{"formula": "AgCd2AlTe4", "sg": "I-42m", "xc": "r2SCAN+rVV10", "G-modulus [GPa]": 15.0, "tensile modulus [GPa]": 40.6, "transverse contraction ratio": 0.35, "density [g/cm³]": 5.58, "modulus of hydrostatic compression [GPa]": 45.8, "universal anisotropy index A^U": 0.88}
{"formula": "Ti₄InGe₇", "sg": "I4̄m2", "xc": "r2SCAN", "⟨ε_2^inter⟩ (800–2500 nm)": 38}
{"formula": "AgZnCrF₆", "sg": "P3̄1c", "xc": "r2SCAN+SOC", "magnetocrystalline anisotropy energy per unit volume [MJ/m³]": 0.037, "E_MAE [meV per magnetic atom]": 0.028, "spin contribution to the magnetization [T]": 0.28}
{"formula": "Ba₅Ru₂O₉Cl₂", "sg": "P6₃/mmc", "xc": "r2SCAN", "bulk elastic modulus [GPa]": 56}